At the DFT (PBEsol) level, the Br adatom on the (110) surface of cubic Mo in No. 229 (unreconstructed, with the step along [1-11], on the vicinal (5 4 -1) surface with terraces 11.5 Å wide, one Br per 8.1 Å of step, with Br at the step, bonded to 2 Mo of the step's edge) shows a vertical distance above the unrelaxed step edge of 1.82 Å, an in-plane offset Δx from the unrelaxed step edge in the step-down direction of 0.89 Å and a nearest Br–Mo separation of 2.56 Å.